When a neutral Zr-on-Ti antisite (Zr_Ti) (site 1 of 2) in rhombohedral Ti₄Zr₂C₅ [R3̄m] (33-atom simulation cell, with respect to the elemental phases) is calculated with DFT (PBEsol), the E_f is 0.45 eV.
When a neutral Ge vacancy (V_Ge) (site 3 of 3) in tetragonal Ba₂Pt₃PdGe₄ [P4̄m2] (calculated in a cell of 30 atoms) is calculated with rMS-RPBEl, the electronic density of states near the Fermi level (within about 0.4 eV) is 0.466 states/eV per atom.
We ran r²SCAN-L on hexagonal Zr₆GeSb₂ [P6̄2m] (remark: doubtful: it includes the strain energy of another functional's geometry) and found that its formation energy is -0.72 eV/atom.
When W2B2C [Imm2] is calculated with N12, the volume is 9.5 Å3/atom.
When Cl substituting for S (site 2 of 3) in Cd5S3Te2 [R3m] (1 in 12) is calculated with DFT (PBEsol) (remark: doubtful), the ΔE_sub is 0.30 eV.
When a (110)-oriented film of YScIrZn (thickness ≈ 10 Å, Zr substituted for the outermost Sc) is calculated with r2SCAN meta-GGA, the workfunction is 3.44 eV.
When a neutral In interstitial (Inᵢ) in tetragonal In₂GaAlAs₄ [I4̄2m] (40-atom simulation cell, with respect to the elemental phases) is calculated with r2SCAN meta-GGA (remark: doubtful), the E_f is 2.80 eV.
When the (100) surface of Mo2CoB2 [Immm] (9.4 Å film) is calculated with r²SCAN+rVV10, the workfunction is 4.55 eV.
When a neutral As interstitial in CuGeAsTe [R3m] (28-atom cell) is calculated with r2SCAN meta-GGA, the max. displacement of host atoms is 1.209 angstrom.
We ran PBEsol+U+D3(BJ) on a neutral Se vacancy (V_Se) in tetragonal NpOSe [P4/nmm] (calculated in a cell of 24 atoms) (remark: doubtful) and found that its electronic density of states near the Fermi level (within about 0.4 eV) is 0.293 states/eV per atom and its spin polarization ratio near the Fermi energy is 92.77 %.
We ran r²SCAN+D3(BJ)-ATM on substitutional Cl on the C site (Cl_C) (next to 3 Ti and 3 V) in rhombohedral Ti₄VAl₂C₃ [R3̄m] (1 out of 12) and found that its ΔE_sub is 2.54 eV.
We ran HSE06 hybrid DFT on a (101)-oriented film of Pt₄Au (≈10-Å-thick layer, film plane {531} in the underlying cubic frame, outermost Pt exchanged for Cu) and found that its theoretical energy gap is 0.00 eV.
We ran r2SCAN meta-GGA on orthorhombic Au₉Cu₂Ag [Cmmm] and found that its volume is 16.6 Å3/atom.
We ran PET-OMAD-S (machine-learned potential) on the (112̄0) facet of rhombohedral SrCaRhGa [R3m] (4.3 Å thin film) and found that its surface energy σ is 0.66 J/m^2.
When monoclinic Ru₂Ir₂Co₃ [Cm] is calculated with DFT (PBEsol), the volume is 12.5 Å3/atom.
We ran r2SCAN meta-GGA on the (11-20) surface of La2Ni2GeSi [P-6m2] (8.1 Å film) and found that its surface energy σ is 1.39 J/m^2.